formula	case	functional	remark	result
amorphous Si2N2O	reaction Si-O + H2S → Si-SH + H-O of one molecule with one Si-O bond, at one 1.64 Å bond picked as typical, with the attacked Si bonded to 1 O and 3 N, and the leaving O to 2 Si at an angle of 114° to the bond, at the transition state	r2SCAN+rVV10	a learned potential made the glass; the highest of 2 saddles; the attacked bond doesn't fully break	Bader effective charge of the Si being attacked 3.03 e; Bader charge on the leaving O atom -1.54 e; net atomic charge of the molecule's S from Bader analysis -0.48 e; Bader charge on the transferred H atom 0.58 e
nitrogen ingress at the Ni/Si-terminated (010) face of NiSi	b < a < c setting, 1.7 N/nm², from the most stable surface site to the most stable site within 2.15 Å of the surface	RPBE on rescaled rev-vdW-DF2 geometries	not checked against measurements; a whole plane shifted sideways, so it may depend on the slab's size	ZPE-uncorrected overall barrier 2.14 eV